Computed values

r²SCAN gives bcc cobalt a net magnetic moment of 2.0 μB per atom. As measured, it has a saturation moment per atom of 1.41 μB (bcc).
PBEsol predicts that Co3Ge2Hf3Si in P-62m (remark: doubtful) has a net magnetic moment of 0.0 μB per atom.
rSCAN predicts that Li2Mn3NbO8 in C2/m has a net magnetic moment of 0.3 μB per atom.
PBE+U gives NaCaVF6 in P-31c a net magnetic moment of 0.2 μB per atom.
PBEsol predicts that MgNiO2 in C2/m (remark: not the ground state) has a net magnetic moment of 0.0 μB per atom.
PBE gives Fe2PSi in Pmc21 (collinear AFM, moments changing sign from one (001) plane to the next) a net magnetic moment of 0.0 μB per atom.
PBE gives sodium chromium disulfide in C2/m a net magnetic moment of 0.0 μB per atom.
LDA predicts that Sr2CoWS6 in Fm-3m (at 4 GPa) has a net magnetic moment of 0.1 μB per atom.
PBE+U gives Al2As2Fe2O9 in Pbam a net magnetic moment of 0.0 μB per atom.
LDA predicts that Cr2Cs4S5 in Cm has a net magnetic moment of 0.5 μB per atom.
PBE predicts that AlO6Sb2Ti in Pmm2 (under an applied pressure of 2.5 GPa) has a net magnetic moment of 0.1 μB per atom.
PBE gives Ni3Pt in C2/m (+0.5% uniaxial strain parallel to [001]) a net magnetic moment of 0.6 μB per atom. As measured, unstrained Ni0.75Pt0.25 (alloy) has a saturation moment per atom of 0.44 μB.
HSE06 predicts that Bi2Mn2O3Se2 in I4/mmm (+3% axial strain along [100] at fixed cross-section) (remark: not the ground state) has a net magnetic moment of 1.1 μB per atom.
PBE predicts that Au4MnO4 in I-42m has a net magnetic moment of 0.1 μB per atom.
PBE gives O6RuSr2Ti in P4/mbm ((001) in-plane biaxial strain of -2%) a net magnetic moment of 0.1 μB per atom.
PBE predicts that Ca2HfO6Ru in C2/m (with the lattice vectors of Sr2HfRuO6) has a net magnetic moment of 0.2 μB per atom.
PBEsol predicts that CaO6Ru2Zr in R32 (under an applied pressure of 10 GPa) has a net magnetic moment of 0.2 μB per atom.
PBE gives CrFeNi2P2 in P-62m ((0001) in-plane biaxial strain of +1.5%) a net magnetic moment of 0.6 μB per atom.
PBEsol predicts that lead iron tantalate in Fm-3m (under an applied pressure of 4 GPa) has a net magnetic moment of 0.5 μB per atom.
PBE gives AgNi in R-3m a net magnetic moment of 0.1 μB per atom.
PBE predicts that Lu2YFe in Pnma has a net magnetic moment of 0.0 μB per atom.
PBEsol gives Ag2AuCo in Pmm2 (collinear AFM, moments changing sign from one (100) plane to the next) a net magnetic moment of 0.0 μB per atom.
r²SCAN predicts that Sr4Fe3F14 in P-62m has a net magnetic moment of 0.6 μB per atom.
r²SCAN gives Mn3O12Sn4Sr in Im-3 a net magnetic moment of 0.2 μB per atom.
PBE gives NbO4V in I41md (-4.5% axial strain along [001] at fixed cross-section) a net magnetic moment of 0.3 μB per atom.
LDA gives Co2FeAl in Cmmm a net magnetic moment of 1.2 μB per atom. Measurements on Co2FeAl (Fm-3m) find a saturation moment per atom of 1.38 μB.
PBEsol gives a nanosheet of AgCrP2Se6 (uniaxial strain εyy = +3.6%, y in-plane and ⊥ shortest lattice vector) a net magnetic moment of 0.3 μB per atom.
r2SCAN+rVV10 predicts that MoReTe4 in P-6m2 (under an applied pressure of 1 GPa) (remark: doubtful) has a net magnetic moment of 0.2 μB per atom.
PBE predicts that Co6MoNb in P-6m2 (-1.5% uniaxial strain parallel to [0001]) (remark: doubtful) has a net magnetic moment of 0.2 μB per atom.
r²SCAN gives iron(II) selenide in Cmme (under an applied pressure of 1 GPa) a net magnetic moment of 0.0 μB per atom.
PBEsol gives potassium cobalt trifluoride in P4/mmm (-3% uniaxial strain parallel to [100]) a net magnetic moment of 0.0 μB per atom.
PBE+U predicts that Ca4FeTaO8 in Cmmm has a net magnetic moment of 0.4 μB per atom.